| Compound | Space group | Functional | Result | experimental value |
|---|---|---|---|---|
| Bi2Th3O7Se2 | P-3m1 | r2SCAN+rVV10 | magnetic moment 0.00 μB per atom | - |
| AuCdCs | No. 44 | r2SCANh | magnetic moment 0.00 μB per atom | - |
| O3-NaO2Sc | No. 166 | DFT (r2SCAN) | magnetic moment 0.00 μB per atom | - |
| BaCr2H4O | I4mm | DFT (r2SCAN) | density 4.04 g/cm³; cohesive energy per atom 3.25 eV atom⁻¹ | - |
| AlLuZn | No. 74 | DFT-PBE | formation energy per atom -0.40 eV atom⁻¹ | - |
| scacchite (manganese(II) chloride) | No. 166 | r2SCAN+rVV10 | maximum local moment m_max 4.43 μB; magnetisation μ_0M 0.00 T; ferromagnetic stabilization energy relative to the lowest competing magnetic order -4 meV per magnetic atom | - |
| BeB2 | F-43m | the RPA on formation and cohesion (on PBEsol's orbitals) | formation energy E_f at the RPA level -0.02 eV atom⁻¹; RPA cohesive energy 4.74 eV atom⁻¹ | BeB2 (phase not stated): formation enthalpy -15.5 kcal/mol, or -0.224 eV/atom (298 K) |
| Fe5MnPt2 | No. 115 | DFT (r2SCAN) | atomic volume 13.3 Å^3/atom | - |
| Cl6HoNa3 | No. 14 | r2SCAN+rVV10 | formation energy per atom -2.37 eV atom⁻¹ | - |
| O4OsRb4 | No. 12 | DFT (r2SCAN) | magnetic moment 0.00 μB per atom | - |
| CNaO3Rb | No. 194 | DFT (r2SCAN) | formation energy per atom -1.88 eV atom⁻¹ | - |
| IrNi2Re | No. 59 | DFT (r2SCAN) | magnetic moment 0.00 μB per atom | - |
| Bi2La3Si | No. 12 | DFT (r2SCAN) | formation energy per atom -1.08 eV atom⁻¹ | - |
| Ce2Ni2Cd | P4/mbm | DFT-PBE | atomic volume 20.7 Å^3/atom | - |
| B2O3 (boron oxide) | No. 152 | hybrid DFT (HSE06) | theoretical VBM–CBM gap 8.36 eV | B2O3 (amorphous): optical gap 7.2 eV |
| Co2Mg2NiO5 | No. 71 | r2SCAN+U | maximum local moment m_max 2.58 μB; magnetisation μ_0M 0.00 T; ferromagnetic stabilization energy relative to the lowest competing magnetic order -76 meV per magnetic atom | - |